First-principles data

Ni4OsPt10Zn(201) surface (P4/mmm) by DFT-r2SCAN -> surface energy per unit area 2.03 J/m^2
Nb2Ge (Pnnm) by DFT-r2SCAN -> E_form of the lowest-energy stoichiometric antisite pair 2.51 eV
MgSc2SnO6 (R-3) by DFT-r2SCAN -> V/N 12.0 Å³ per atom
Ti3SnO (Pm-3m) by r2SCAN+rVV10 -> net magnetic moment μ 0.64 μB/atom